Calculations on the band of the antisymmetric N-H stretch of weakly hydrogen-bonded NH2 bonded to Si (one mode per cell) at the reacting site before the step N-H* + SiH2I2 → N-SiH2I* + HI on β-Si3N4(0001) with 6.0 NH2 and 6.0 NH per nm² (1.5 nm² cell) with PBEsol (remark: not checked against measurements; rough, from few k-points) yield a sum of the two in-plane components of the infrared intensity per cell of 36 km/mol.
Calculations on the band of the O-H stretch of hydrogen-bonded OH bonded to Si (the higher in wavenumber of 2 such; one mode per cell) at the reacting site before the step O-Hf(C5H5)(NMe2)2* → O-HfH(C5H5)(NMe2)* + MeN=CH2 (earlier: HfCp(NMe2)3 binds at O-H and loses NMe2 as HNMe2) on (101) surface of α-cristobalite SiO$_2$ with 4.9 Q³ silanols/nm² (1.6 nm² per periodic cell) with PBEsol (remark: not checked against measurements) yield an IR band intensity per simulation cell (electric field along the surface normal) of 22 km/mol.
With rev-vdW-DF2, we obtain for the band of the Si-P stretch of PH2 bonded to Si (mixed with the motion of the slab's own bonds; one mode per cell) at the reacting site after the step PH3(g) → PH2* + H* (at an adatom and the nearest rest atom (bare Si and bare Si)) on clean Si(111)-2×2 with adatoms (1.5 nm² per periodic cell) (remark: not checked against measurements; the product may have lower forms) an IR band intensity per simulation cell (electric field along the surface normal) of 1.1 km/mol.
Calculations on the band of the O-H stretch of weakly hydrogen-bonded OH bonded to two Al (one mode per cell) at the reacting site after the step O-H* + O-HfCl3* → (O)2HfCl2* + HCl (earlier: HfCl4 binds at O-H and loses Cl as HCl) on hydroxylated α-Al$_2$O$_3$(0001) surface with 15.3 bridging OH groups per nm² (1.4 nm² per periodic cell) with r²SCAN+rVV10 (remark: not checked against measurements; the product may have lower forms) yield an IR band intensity per simulation cell (electric field along the surface normal) of 96 km/mol.